Calculated properties

[DFT-PBEsol] orthorhombic NiBi3 (010) surface [#62], 4.1 Å film: surface energy = 0.6 J/m2
[r2SCAN+SOC] orthorhombic YTiAu6 [#25], neutral Au vacancy defect (Vac(Au)) (site 2 of 4), 32-atom cell: density of states within about 0.4 eV of the Fermi level = 0.496 states/eV per atom
[DFT-PBEsol] tetragonal Rh5Ni (110) surface [#123], 5.7 Å film: surface energy = 2.7 J/m2
[SevenNet-l3i5 (machine-learned potential)] CdHgZn2Se4 [Pmm2], neutral Zn vacancy, 32-atom cell, from the pure elements: formation energy = 2.5 eV
[DFT-r2SCAN] monoclinic NbWCrN3 [#8], Al incorporated on the Cr sublattice (Al(Cr)), 1 in 4: density of states within about 0.4 eV of the Fermi level = 0.361 states/eV per atom, spin polarisation near the Fermi level = -0.70 %, net spin moment of the cell = 2.631 μB, largest spin moment on one atom = 2.770 μB
[TASK] rhombohedral GaSF [#160], 2D slab, 1 layer (remark: doubtful): ionization potential = 7.5 eV
[sX-LDA] Bi2Se2Te, sheet (remark: doubtful): electron affinity = 4.8 eV
[DFT (LDA)] orthorhombic MgPb2SSe2 (100) surface [#44], 10.2 Å film (remark: doubtful: it includes the strain energy of another functional's geometry): surface energy = 0.7 J/m2
[DD-RSH-CAM] 6H-SiC [#186], Te incorporated on the Si sublattice (Te(Si)) (site 1 of 3), 1 in 24 (remark: doubtful): net spin moment of the cell = 0.000 μB
[DFT-r2SCAN] orthorhombic Pd4NiCuSn2 [#47]: density of states within about 0.4 eV of the Fermi level = 0.384 states/eV per atom
[HSE12s+SOC] double perovskite Sr2LuBiO6 (010) surface, 11.9 Å film: electron affinity = 4.0 eV
[DFT-r2SCAN] tetragonal Sr3TiO5 [#140], Na incorporated on the Sr sublattice (Na(Sr)) (10-fold site), 1 in 12: net spin moment of the cell = 1 μB, largest spin moment on one atom = 0.248 μB
[DFT-HSE06] Ca5Ga3 [Fmmm], Na substituting for Ca (4-fold site), 1 in 20: density of states within about 0.4 eV of the Fermi level = 0.541 states/eV per atom
[BEEF-vdW] orthorhombic CaLaIrCu (010) surface [#38], 10.1 Å film: work function = 3.4 eV
[DFT-PBEsol] Sc5Cu5O13 [P1], Y substituting for Sc (site 3 of 5), 10% Y (remark: doubtful: the cells may be in different spin or electronic states, so their differences needn't come from the stated change): net spin moment of the cell = 2 μB, largest spin moment on one atom = 0.462 μB
[HISS] tetragonal LaOsGe3 [#107], Sn incorporated on the Ge sublattice (Sn(Ge)) (6-fold site), 3.7% Sn: density of states within about 0.4 eV of the Fermi level = 0.278 states/eV per atom